* As2Ga4PSb (P-42m), (001) plane strained biaxially by +1%: PET-OMAD-S (machine-learned potential) energy difference ΔE with respect to the unstrained lattice 1.375 meV/atom, ⟨σ∥⟩ (tension positive) 0.931 GPa
* β-N4Sn3, (0001) plane strained biaxially by -2%: DFT-PBE energy difference ΔE with respect to the unstrained lattice 8.807 meV/atom, ⟨σ∥⟩ (tension positive) -4.045 GPa
* Ru3Ta (Pm-3m), uniaxially strained by +0.5% along [110]: LAK (remark: doubtful: the k-mesh, or the interpolation on it, may be too coarse) energy difference ΔE with respect to the unstrained lattice 0.291 meV/atom, tension-positive uniaxial stress 1.453 GPa
* GaAlN2 (P4/mmm), -3% uniaxial strain along [001]: DFT (LDA) energy difference ΔE with respect to the unstrained lattice 8.663 meV/atom, tension-positive uniaxial stress -11.15 GPa
* HfTiSi4 (Amm2), +3.6% shear strain between [010] and [100]: PET-OMat-S (machine-learned potential) energy difference ΔE with respect to the unstrained lattice 6.733 meV/atom, shear stress 3.870 GPa
* HfSSe3Sn, free-standing 2D crystal, -1.5% equibiaxial in-plane strain: PET-OMat-S (machine-learned potential) energy difference ΔE with respect to the unstrained lattice 4.129 meV/atom, average in-plane stress σ2D (+ tensile, − compressive) -1.107 N/m
* In2N5Sc3 (R-3m), (0001) plane strained biaxially by -1.5%: MACE-MPA-0+D3(BJ) (machine-learned potential) energy difference ΔE with respect to the unstrained lattice 7.933 meV/atom, ⟨σ∥⟩ (tension positive) -7.429 GPa
* Mg2O3Zn (P-3m1), uniaxially strained by -2.4% along [0001]: DFT-PBE energy difference ΔE with respect to the unstrained lattice 5.127 meV/atom, tension-positive uniaxial stress -6.761 GPa
* CaCu5-type Co5La, (11-20) plane strained biaxially by -1.2%: PET-OMat-S (machine-learned potential) energy difference ΔE with respect to the unstrained lattice 1.795 meV/atom, ⟨σ∥⟩ (tension positive) -1.795 GPa
* Co6TaTi (P4/mmm), +2% axial strain along [100] at fixed cross-section: PET-OMat-S (machine-learned potential) energy difference ΔE with respect to the unstrained lattice 4.086 meV/atom, tension-positive uniaxial stress 5.394 GPa
* Br3Cl3Cs2GeSn (Pmmm), (001) plane strained biaxially by +3%: DFT-PBEsol (remark: doubtful) energy difference ΔE with respect to the unstrained lattice 9.896 meV/atom
* MgZnO2 (P-4m2), +0.5% biaxial strain in the (001) plane: PET-MAD-S 1.6 (machine-learned potential) energy difference ΔE with respect to the unstrained lattice 0.188 meV/atom, ⟨σ∥⟩ (tension positive) 0.489 GPa